First-principles data

MnFe2Ni9 (P-3m1) was studied in PET-OMat-S (machine-learned potential), where its lowest optical phonon at the zone centre (negative if imaginary) equals 122.8 cm⁻¹.
Within PET-OMat-S (machine-learned potential), hexagonal HfIrSi (P-62m) is found to have a lowest optical phonon at the zone centre (negative if imaginary) of 59.75 cm⁻¹.
tetragonal Ba2RuTiO6 (P4/mmm) was studied in SevenNet-l3i5 (machine-learned potential), where its lowest optical phonon at the zone centre (negative if imaginary) equals -212.3 cm⁻¹.
monoclinic Sc2YAlN4 (C2/m) was studied in PET-OMat-S (machine-learned potential), where its lowest optical phonon at the zone centre (negative if imaginary) equals -70.65 cm⁻¹.
Within PET-OMat-S (machine-learned potential), tetragonal LiCaGaP2 (I-4m2) is found to have a lowest optical phonon at the zone centre (negative if imaginary) of 77.03 cm⁻¹.
rhombohedral ordered InSe0.5S0.5 (R3m) was studied in LDA, where its lowest optical phonon at the zone centre (negative if imaginary) equals 43.67 cm⁻¹.
CdHgZnS3 (P3m1) (+2% biaxial strain in the (0001) plane, other dimensions held) was studied in Stillinger-Weber (force field), where its lowest optical phonon at the zone centre (negative if imaginary) equals 50.35 cm⁻¹.
Within Tersoff (force field), Ge7Si (Amm2) (+2.25% shear strain between [001] and [100]) is found to have a lowest optical phonon at the zone centre (negative if imaginary) of 109.1 cm⁻¹.
tetragonal Pb2HfTiO6 (P4mm) (-0.75% (100) biaxial strain) was studied in PBE, where its lowest optical phonon at the zone centre (negative if imaginary) equals 39.11 cm⁻¹, its mean electronic relative permittivity equals 6.334 and its long-wavelength refractive index (mean over directions) equals 2.517.
Within PBE+D3(BJ), wurtzite mercury(II) sulfide (P6_3mc) is found to have a lowest optical phonon at the zone centre (negative if imaginary) of 21.44 cm⁻¹.
ZnMn5Ir2 (Amm2) was studied in MACE-MPA-0 (machine-learned potential), where its lowest optical phonon at the zone centre (negative if imaginary) equals 70.25 cm⁻¹.
Na5AgF6 (P2/m) was studied in PBE, where its lowest optical phonon at the zone centre (negative if imaginary) equals 66.61 cm⁻¹.
In experiments on unstrained SrSe (Fm-3m), the refractive index is 2.22 (at 589 nm). In experiments on unstrained SrSe (rock-salt, Fm-3m), the electronic permittivity is 4.9. rock-salt strontium monoselenide (Fm-3m) ([001] axis strained uniaxially by +2.4%) was studied in PBEsol, where its lowest optical phonon at the zone centre (negative if imaginary) equals 111.7 cm⁻¹, its mean electronic relative permittivity equals 5.358, its long-wavelength refractive index (mean over directions) equals 2.315 and its birefringence (extraordinary less ordinary index) equals -0.012.
cubic strontium boride (Pm-3m) was studied in PBEsol, where its lowest optical phonon at the zone centre (negative if imaginary) equals 158.5 cm⁻¹.
Within PBEsol, La4Y2O9 (R3) (+0.5% biaxial strain in the (0001) plane) is found to have a lowest optical phonon at the zone centre (negative if imaginary) of 86.26 cm⁻¹.
Within PBEsol, trigonal In3PAsSb (P3m1) is found to have a lowest optical phonon at the zone centre (negative if imaginary) of 29.29 cm⁻¹.
Within PBE, cubic Ag2Y (Fd-3m) is found to have a lowest optical phonon at the zone centre (negative if imaginary) of 55.21 cm⁻¹.
rhombohedral TiSn3Se8 (R-3m) was studied in SevenNet-0 (machine-learned potential), where its lowest optical phonon at the zone centre (negative if imaginary) equals 30.33 cm⁻¹.
Within PBE, CdZnSeTe (P3m1) is found to have a lowest optical phonon at the zone centre (negative if imaginary) of 29.12 cm⁻¹.
Within SevenNet-l3i5 (machine-learned potential), rhombohedral CdZn2In2O6 (R3m) is found to have a lowest optical phonon at the zone centre (negative if imaginary) of 42.98 cm⁻¹.
Within PBE+D3, monoclinic SnSSe (P2/m) ([001] axis strained uniaxially by +3%) is found to have a lowest optical phonon at the zone centre (negative if imaginary) of 63.83 cm⁻¹.
Within MACE-MPA-0 (machine-learned potential), trigonal InGa4BN6 (P3m1) is found to have a lowest optical phonon at the zone centre (negative if imaginary) of -68.89 cm⁻¹.
Within PET-OMat-S (machine-learned potential), tetragonal Ba2Zr2Co3O8 (I4/mmm) is found to have a lowest optical phonon at the zone centre (negative if imaginary) of -225.3 cm⁻¹.
Within SevenNet-l3i5 (machine-learned potential), orthorhombic PbSrHf2O6 (Amm2) is found to have a lowest optical phonon at the zone centre (negative if imaginary) of -36.99 cm⁻¹.